With r2SCAN+rVV10, we obtain for AgTmTe2 (P-3m1, #164) a shear modulus μ of 22 GPa and a tensile modulus of 59 GPa.

With r2SCAN meta-GGA, we obtain for Ta4Fe4Si7 (I4/mmm) a volume of 13 Å³ per atom.

Calculations on Hg8Mg7CaO16 (C2/m, #12) with r2SCANh yield an enthalpy of formation of -1.7 eV atom⁻¹.

With r2SCAN meta-GGA, we obtain for the hydrogen interstitial in Zn5Ti2Ge (Pbam, #55) (remark: in a cell of 32 atoms) a binding energy of a single interstitial H atom of -0.34 eV and a relaxation volume Ω_rel of an interstitial hydrogen atom of 1.8 Å^3.

Calculations on NbZrO4 (C2/m, #12) with r2SCAN meta-GGA yield a volume of 14 Å³ per atom.

Calculations on GdLa3O6 (Ia-3, #206) with HSE06 hybrid DFT yield a theoretical smallest direct gap of 4.64 eV.

With r2SCAN meta-GGA, we obtain for a (20-21) slab of Pd5Ca (P6/mmm, #191) a surface formation energy of 1.4 J m⁻².

Calculations on cobalt replacing gallium in gallium monoarsenide (GaAs) with the study of a defect (r2SCAN, against HSE06's band edges) yield a defect formation energy at mid-gap under the most favorable growth conditions of 0.78 eV.

Calculations on RuTaSi (Ima2, #46) with r2SCAN+rVV10 yield an E_surf for the lowest-energy termination of the most easily formed face of 2.60 J m⁻².

Calculations on a (001) slab of CrO5P (P4/n, #85) with r2SCAN+rVV10 yield an ionization potential of 7.7 eV.

With r2SCAN meta-GGA, we obtain for the (011) surface of LiNd2RuO6 (P21/c) (remark: may be polar) a surface formation energy of 1.2 J m⁻².

Calculations on Ga2Sr3O6 (R3c, #161) with r2SCAN+U yield a theoretical smallest direct gap of 3.68 eV.

Calculations on Sc5Ga6 (Cmmm) with r2SCAN meta-GGA yield an enthalpy of formation of -0.6 eV atom⁻¹.

With r2SCAN meta-GGA, we obtain for a (10-10) slab of MgNi2-type Fe2Zr an O adsorption energy (r2SCAN) of -3.047 eV.

With r2SCAN meta-GGA, we obtain for In3Pt2Ca (C2/m, #12) a theoretical density of 9.57 g/cm³, an energy above the convex hull of competing phases of 92 meV per atom, a cohesive energy of 4.12 eV atom⁻¹ and a density of states at the Fermi energy of 0.40 per eV per atom.

With r2SCAN meta-GGA, we obtain for Sr4AuZn3 (Pmm2) a volume of 31 Å³ per atom.

With r2SCAN meta-GGA, we obtain for the (201) surface of Ti2V3C4 (C2/m) a workfunction of 3.5 eV.

With r2SCAN meta-GGA, we obtain for Hf3ScN4 (Cmmm, #65) an enthalpy of formation of -2.0 eV atom⁻¹.

Calculations on KZrS2 (R-3m) with r2SCAN meta-GGA yield an enthalpy of formation of -1.8 eV atom⁻¹.

With r2SCAN meta-GGA, we obtain for V9NiO15 (P-1, #2) a shear modulus μ of 77 GPa and a tensile modulus of 209 GPa.

With r2SCAN meta-GGA, we obtain for Ru5MgSc6 (Immm, #71) an enthalpy of formation of -0.5 eV atom⁻¹.

Calculations on a (11-1) slab of GaY6Se5 (C2/m, #12) with r2SCAN meta-GGA yield a workfunction of 2.1 eV.

Calculations on Ir2SrO6 (Pnma, #62) with r2SCAN meta-GGA yield a magnetization M of 0.0 μB/atom.

With r2SCAN meta-GGA, we obtain for AlCdSbS (P3m1, #156) a theoretical density of 4.46 g/cm³ and a cohesive energy of 3.11 eV atom⁻¹.